DFT results

Li₁₄Cu₂O₉ (P-3)
functional: HSE12s
maximum local spin moment: 0.828 μB

Pd₃In (Pm-3m), (3 1 1) surface, slab thickness = 4.8 Å
functional: DFT (r2SCAN)
E_vac − E_F: 4.6 eV